DFT results

| compound | space group | case | theory | remark | result |
|---|---|---|---|---|---|
| HfTa3N4 | No. 47 | - | DFT-LDA | - | density of states within about 0.2 eV of the Fermi level 0.381 states/eV per atom |
| NbMoIr2Al4 | P-4m2 | - | DFT-LDA | - | density of states within about 0.2 eV of the Fermi level 0.715 states/eV per atom |
| CuVN2 | R-3m | - | DFT-LDA | - | density of states within about 0.2 eV of the Fermi level 0.447 states/eV per atom; mean Fermi velocity 2.330 10⁵ m/s |
| C15 NbCr2 | Fd-3m | +1.2% uniaxial strain along [110] | HSE06 hybrid DFT | doubtful: this method may have relaxed the cell to another structure than the given one | density of states within about 0.2 eV of the Fermi level 0.479 states/eV per atom; energy relative to the unstrained cell -3.658 meV/atom; uniaxial stress, positive in tension -5.967 GPa |